Computed values

ordered GeSe₀.₂₅S₀.₇₅ (space group P1̄, No. 2), Ag interstitial, ordered alloy, under the most favorable growth conditions for the defect, Δμ_Ag = 0 eV relative to the elemental phase / r2SCAN+rVV10 with HSE06 band edges (remark: a lower state may be missing; not checked against measurements) / formation energy at the VBM for charge state +3 0.99 eV / formation energy at the VBM for charge state +1 0.46 eV / formation energy at the VBM for charge state 0 1.76 eV / formation energy at the VBM for charge state -1 2.69 eV / formation energy with the Fermi level at midgap 1.27 eV
zinc-blende boron monophosphide, Ag interstitial, at the chemical-potential limit giving the lowest formation energy, Δμ(Ag) = 0 eV (elemental reference) / r2SCAN with HSE06 band edges + a hydrogenic model with r2SCAN's band mass (remark: a lower state may be missing; not checked against measurements) / formation energy at the VBM for charge state 0 8.95 eV
MgZnO2 (space group Pmc21), Si on O's site, an ordered alloy, on the 2a site with 2 Mg + 2 Zn neighbours at a mean 1.98 Å, in the growth that favours it most, with chemical potentials relative to the elements of -3.1 eV for Si and -3.28 eV for O / r2SCAN with HSE06 band edges (remark: the host itself is unstable; the chemical potentials are unsure; an unsure finite-size correction; not checked against measurements) / formation energy at the VBM for charge state +5 -5.63 eV / formation energy at the VBM for charge state +4 -4.65 eV / formation energy at the VBM for charge state +3 -2.13 eV / formation energy with the Fermi level at midgap 3.08 eV
tetragonal BaTiO3 (space group P4mm), Cu on Ti's site, with the pure elements as reservoirs / HSE (remark: the perfect host is probably unstable at 0 K; not converged with the cell's size; a hybrid suits this metal reservoir poorly; not checked against measurements) / formation energy at the VBM for charge state +1 9.93 eV
zinc-blende ZnS (space group F4̄3m, No. 216), B-on-Zn substitution, at the chemical-potential limit giving the lowest formation energy, Δμ(B) = -0.24 eV, Δμ(Zn) = -1.25 eV (elemental references) / r2SCAN with HSE06 band edges (remark: not checked against measurements) / formation energy at the VBM for charge state +1 -0.35 eV / formation energy at the VBM for charge state -1 5.83 eV / formation energy at the VBM for charge state -2 10.14 eV / formation energy with the Fermi level at midgap 1.33 eV
α-aluminium oxide (space group R3̄c, No. 167), C interstitial, at the chemical-potential limit giving the lowest formation energy, Δμ(C) = 0 eV (elemental reference) / r2SCAN with HSE06 band edges (remark: a lower state may be missing; an unsure finite-size correction; not checked against measurements) / formation energy at the VBM for charge state +3 -2.88 eV
ordered GeSe₀.₇₅S₀.₂₅ (space group P1̄, No. 2), Zn interstitial, ordered alloy, under the most favorable growth conditions for the defect, Δμ_Zn = -1.35 eV relative to the elemental phase / r2SCAN+rVV10 with HSE06 band edges (remark: a lower state may be missing; not checked against measurements) / formation energy at the VBM for charge state +2 0.81 eV / formation energy at the VBM for charge state +1 1.59 eV / formation energy at the VBM for charge state 0 2.23 eV / formation energy with the Fermi level at midgap 2.23 eV
orthorhombic lead zirconium oxide, Sn-on-Pb substitution, Wyckoff 4g site, 4 O neighbours at a mean 2.50 Å, under the growth conditions most favourable to it, Δμ_Sn = -0.8 eV, Δμ_Pb = 0 eV / r2SCAN with HSE06 band edges (remark: not checked against measurements) / formation energy at the VBM for charge state -4 15.62 eV
ordered Ga₀.₅Al₀.₅Sb (space group P4̄m2, No. 115), Cd-on-Al substitution, ordered alloy, under the most favorable growth conditions for the defect, Δμ_Cd = 0 eV and Δμ_Al = -0.32 eV relative to the elemental phases / r2SCAN+rVV10 with HSE06 band edges (remark: not checked against measurements) / formation energy at the VBM for charge state -1 0.89 eV / formation energy with the Fermi level at midgap 0.34 eV
monoclinic arsenic(III) selenide (space group P2₁/c, No. 14), Cr interstitial, at the chemical-potential limit giving the lowest formation energy, Δμ(Cr) = -1.8 eV (elemental reference) / r2SCAN+rVV10 with HSE06 band edges (remark: a lower state may be missing; not checked against measurements) / formation energy at the VBM for charge state +3 -0.16 eV / formation energy at the VBM for charge state +2 -0.12 eV / formation energy at the VBM for charge state +1 1.00 eV / formation energy at the VBM for charge state -1 3.76 eV / formation energy at the VBM for charge state -2 5.36 eV / formation energy at the VBM for charge state -3 7.14 eV
ordered ZnSe₀.₂₅S₀.₇₅ (space group P4̄3m, No. 215), I-on-S substitution, ordered alloy, under the most favorable growth conditions for the defect, Δμ_I = -1.06 eV and Δμ_S = -1.97 eV relative to the elemental phases / r2SCAN with HSE06 band edges (remark: not converged with the cell's size; not checked against measurements) / formation energy at the VBM for charge state +1 -1.15 eV / formation energy at the VBM for charge state -1 5.57 eV / formation energy with the Fermi level at midgap 0.37 eV
ordered AlSb₀.₅As₀.₅ (space group P4̄m2, No. 115), N-on-Sb substitution, ordered alloy, under the most favorable growth conditions for the defect, Δμ_N = -2.87 eV and Δμ_Sb = 0 eV relative to the elemental phases / r2SCAN+rVV10 with HSE06 band edges (remark: not checked against measurements) / formation energy at the VBM for charge state 0 2.50 eV / formation energy at the VBM for charge state -1 3.96 eV / formation energy at the VBM for charge state -2 5.68 eV / formation energy with the Fermi level at midgap 2.50 eV
Mg3CdTe4 (space group P-43m), interstitial Ti, an ordered alloy, in the growth that favours it most, with chemical potentials relative to the elements of -0.69 eV for Ti / r2SCAN+rVV10 with HSE06 band edges (remark: a lower state may be missing; not checked against measurements) / formation energy at the VBM for charge state +2 -0.81 eV / formation energy at the VBM for charge state +1 0.46 eV / formation energy at the VBM for charge state 0 3.20 eV / formation energy at the VBM for charge state -1 6.07 eV / formation energy at the VBM for charge state -2 9.02 eV / formation energy at the VBM for charge state -3 12.24 eV
tungstic oxide (space group P2₁/c, No. 14), Ru interstitial, at the chemical-potential limit giving the lowest formation energy, Δμ(Ru) = 0 eV (elemental reference) / r2SCAN with HSE06 band edges (remark: a lower state may be missing; not checked against measurements) / formation energy at the VBM for charge state +4 -8.17 eV / formation energy at the VBM for charge state +3 -6.00 eV / formation energy at the VBM for charge state +2 -3.62 eV
ordered AlSb₀.₁₂₅As₀.₈₇₅ (space group F4̄3m, No. 216), P interstitial, ordered alloy, under the most favorable growth conditions for the defect, Δμ_P = -0.95 eV relative to the elemental phase / r2SCAN with HSE06 band edges (remark: a lower state may be missing; the guest may have taken a host atom's site; an unsure finite-size correction; not checked against measurements) / formation energy at the VBM for charge state +3 2.87 eV
BiSbTe₃ (space group P2/m, No. 10), C-on-Bi substitution, ordered alloy, under the most favorable growth conditions for the defect, Δμ_C = 0 eV and Δμ_Bi = -0.67 eV relative to the elemental phases / r2SCAN+rVV10 with HSE06 band edges (remark: an unsure finite-size correction; not checked against measurements) / formation energy at the VBM for charge state +1 3.72 eV / formation energy at the VBM for charge state 0 3.98 eV / formation energy at the VBM for charge state -1 4.41 eV / formation energy with the Fermi level at midgap 3.98 eV
ordered Hf₀.₅Zr₀.₅O₂ (space group P1̄, No. 2), Co interstitial, ordered structure, atoms exchanged with the bulk elements / HSE (remark: a lower state may be missing; a hybrid suits this metal reservoir poorly; not checked against measurements) / formation energy at the VBM for charge state -1 8.28 eV
zinc-blende indium(III) antimonide, Re-on-In substitution, at the chemical-potential limit giving the lowest formation energy, Δμ(Re) = 0 eV, Δμ(In) = -0.41 eV (elemental references) / r2SCAN+rVV10 with HSE06 band edges (remark: an unsure finite-size correction; the defect may not keep this charge in a larger cell; not checked against measurements) / formation energy at the VBM for charge state +2 3.12 eV
galena (lead sulphide) (space group Fm3̄m, No. 225), Mo interstitial, at the chemical-potential limit giving the lowest formation energy, Δμ(Mo) = -0.3 eV (elemental reference) / r2SCAN+rVV10 with HSE06 band edges (remark: a lower state may be missing; an unsure finite-size correction; not checked against measurements) / formation energy at the VBM for charge state +6 1.97 eV
ordered Ga₀.₂₅Al₀.₇₅P (space group P4̄3m, No. 215), B-on-P substitution, ordered alloy, under the most favorable growth conditions for the defect, Δμ_B = -0.2 eV and Δμ_P = -1.05 eV relative to the elemental phases / r2SCAN with HSE06 band edges (remark: the defect may not keep this charge in a larger cell; not checked against measurements) / formation energy at the VBM for charge state +3 3.75 eV / formation energy at the VBM for charge state +2 3.67 eV
ordered Mg₀.₅Zn₀.₅Se (space group P4̄m2, No. 115), Nb-on-Mg substitution, ordered alloy, under the most favorable growth conditions for the defect, Δμ_Nb = -0.41 eV and Δμ_Mg = -1.45 eV relative to the elemental phases / r2SCAN+rVV10 with HSE06 band edges (remark: not checked against measurements) / formation energy at the VBM for charge state +2 -0.79 eV / formation energy at the VBM for charge state +1 0.11 eV / formation energy at the VBM for charge state 0 2.66 eV / formation energy at the VBM for charge state -1 5.94 eV / formation energy at the VBM for charge state -2 9.22 eV / formation energy with the Fermi level at midgap 1.58 eV
rutile titania (space group P4₂/mnm, No. 136), N interstitial, at the chemical-potential limit giving the lowest formation energy, Δμ(N) = -1.03 eV (elemental reference) / r2SCAN with HSE06 band edges (remark: a lower state may be missing; an unsure finite-size correction; not checked against measurements) / formation energy at the VBM for charge state +5 -2.65 eV
YAG (yttrium aluminum garnet), Ba-on-Y substitution, at the chemical-potential limit giving the lowest formation energy, Δμ(Ba) = -5.18 eV, Δμ(Y) = -8.05 eV (elemental references) / r2SCAN with HSE06 band edges (remark: not checked against measurements) / formation energy at the VBM for charge state -1 5.00 eV / formation energy with the Fermi level at midgap 1.88 eV
ordered Mg₀.₂₅Zn₀.₇₅Se (space group P4̄3m, No. 215), Ar interstitial, ordered structure, atoms exchanged with the bulk elements / HSE (remark: a lower state may be missing; the guest may have taken a host atom's site; not checked against measurements) / formation energy at the VBM for charge state +2 2.13 eV
antimonselite (antimony(III) selenide), Mg interstitial, at the chemical-potential limit giving the lowest formation energy, Δμ(Mg) = -2.46 eV (elemental reference) / r2SCAN+rVV10 with HSE06 band edges (remark: a lower state may be missing; not checked against measurements) / formation energy at the VBM for charge state +2 -0.46 eV / formation energy at the VBM for charge state 0 1.57 eV / formation energy with the Fermi level at midgap 0.95 eV
hafnium orthosilicate (space group I4₁/amd, No. 141), Fe-on-Si substitution, at the chemical-potential limit giving the lowest formation energy, Δμ(Fe) = -2.59 eV, Δμ(Si) = -7.1 eV (elemental references) / r2SCAN with HSE06 band edges (remark: an unsure finite-size correction; not checked against measurements) / formation energy at the VBM for charge state -3 16.76 eV / formation energy at the VBM for charge state -4 24.38 eV
ScAl7N8 (space group Cm), Se on N's site, an ordered alloy, on the 2a site with 4 Al neighbours at a mean 1.94 Å, in the growth that favours it most, with chemical potentials relative to the elements of -2.47 eV for Se and -3.05 eV for N / r2SCAN with HSE06 band edges (remark: the host itself is unstable; the chemical potentials are unsure; not converged with the cell's size; not checked against measurements) / formation energy at the VBM for charge state +1 -0.93 eV / formation energy at the VBM for charge state -1 9.89 eV / formation energy with the Fermi level at midgap 1.74 eV
HfO2 (space group P42/nmc), Ba on Hf's site, in the growth that favours it most, with chemical potentials relative to the elements of -5.89 eV for Ba and -9.07 eV for Hf / r2SCAN with HSE06 band edges (remark: not checked against measurements) / formation energy at the VBM for charge state 0 4.97 eV / formation energy at the VBM for charge state -1 6.86 eV / formation energy at the VBM for charge state -2 8.29 eV / formation energy at the VBM for charge state -3 14.08 eV / formation energy with the Fermi level at midgap 1.92 eV
cubic scandium(III) oxide (space group Ia3̄, No. 206), Ag interstitial, at the chemical-potential limit giving the lowest formation energy, Δμ(Ag) = 0 eV (elemental reference) / r2SCAN with HSE06 band edges (remark: a lower state may be missing; the guest may have taken a host atom's site; not checked against measurements) / formation energy at the VBM for charge state -1 10.73 eV
ordered Ga₀.₇₅Al₀.₂₅P (space group P4̄3m, No. 215), Ag-on-Al substitution, ordered structure, atoms exchanged with the bulk elements / HSE (remark: not converged with the cell's size; not checked against measurements) / formation energy at the VBM for charge state +1 3.94 eV
zirconium orthosilicate (space group I4₁/amd, No. 141), C interstitial, using elemental reference phases for the atomic chemical potentials / HSE (remark: a lower state may be missing; not checked against measurements) / formation energy at the VBM for charge state -2 15.28 eV
InAl3P4 (space group P-43m), interstitial Ni, an ordered alloy, in the growth that favours it most, with chemical potentials relative to the elements of -0.47 eV for Ni / r2SCAN with HSE06 band edges (remark: a lower state may be missing; the defect may not keep this charge in a larger cell; not checked against measurements) / formation energy at the VBM for charge state -1 4.30 eV